r2SCAN, quasi-harmonic to first order predicts that BeB2S4 (I-42m) has a r²SCAN orientation-averaged coefficient of linear thermal expansion at 300 K of 6.1 ppm/K, a mean αL (r²SCAN, 300–1000 K) of 8.1 ppm/K and a r2SCAN-calculated mean Grüneisen constant at 300 K of 0.85. r²SCAN predicts that Cs2RbTlF6 (Fm-3m) has a mean atomic volume of 22.2 Å³ per atom. r²SCAN gives LiSr2Mg3 (P63/mmc) a total magnetic moment per atom of 0.00 μ_B/atom. a learned potential, which relaxed it where DFT didn't predicts that LiCaBO3 (P63/m) has a relaxed volume (MLIP only) of 11.31 Å³ per atom, a MLFF formation energy at the MLFF-optimized geometry of -2.954 eV per atom and a MLIP E_hull (MLIP-relaxed structure) of 32 meV per atom. r2SCAN, at 300 K with vibrations predicts that TmZn5 (P6/mmm) has a r2SCAN volume at 300 K including vibrational effects of 16.45 Å³ per atom. r²SCAN predicts that MnRuAs (Pnma) has a total magnetic moment per atom of 0.00 μ_B/atom. As measured, MnRuAs (Fe2P type, P-62m) has a saturation moment per atom of 1.3 μB. r²SCAN gives RbAlSiTe4 (P4/nbm) an electronic contribution to the dielectric constant from r2SCAN of 5.53. r²SCAN gives CrTiN2 (R-3m) a mean atomic volume of 9.2 Å³ per atom. r²SCAN gives AgPb2HgO6 (Cmmm) a maximum local moment m_max of 0.21 Bohr magnetons, a μ0M of 0.00 T, a magnitude of the spin polarisation of the Fermi-level density of states of 0.0 % and a magnetic energy difference ΔE = E_other − EFM (lowest-energy other order) of -4.7 meV per magnetic atom. r²SCAN gives Ba(BH4)I (R3m) a calculated smallest direct band-gap energy Eg,dir of 5.23 eV. PBEsol predicts that KNb3O7 (I-4m2) (wavelength: 633, thickness: 200) has a reflectance difference between polarizations at 633 nm of 57 points. r2SCAN+rVV10 gives NaTlO (Pnma) a ΔEf of -1.10 eV per atom.